With RPBE ΔSCF on r²SCAN+rVV10 geometries, we obtain for a Te atom (bonded to 2 C) of gaseous diisopropyltellurium (Te(iPr)2) (in the isolated-molecule limit) (remark: its lab check passed, but lacked some of these elements; its calibration, in a metal, may not carry over) an EB(Te 3d5/2) (E_vac = 0, calibrated to one experimental line) of 578.81 eV.